DFT results

bare Cu(111) slab, tricarbonyl(trimethylenemethane)ruthenium adsorbed on a full inhibitor layer of butanethiol (bound by BuSH → C4H9S* + ½ H2; 6.1 per nm²), less one molecule per cell,, 1.48 nm² cell / r2SCAN+rVV10 / nearest molecule-to-inhibitor H-H distance 2.27 Å / z-position of the precursor Ru relative to the top heavy atom of the undisturbed layer 1.9 Å / net charge of the adsorbed molecule by Bader charge analysis -0.02 e
amorphous Al₂O₃ with 7.2×10¹⁴ OH/cm², bis(cyclopentadienyl)dihydridomolybdenum adsorbed on a full inhibitor layer of bis(dimethylamino)dimethylsilane (bound by SiMe2(NMe2)2 + H* → SiC4H12N* + C2H7N; 1.8 per nm²), 1.11 nm² cell / r2SCAN+rVV10 (remark: one patch of a glass that a learned potential made; the slab has a lower form) / nearest molecule-to-inhibitor H-H distance 2.22 Å / z-position of the precursor Mo relative to the top heavy atom of the undisturbed layer 2.2 Å / net charge of the adsorbed molecule by Bader charge analysis 0.00 e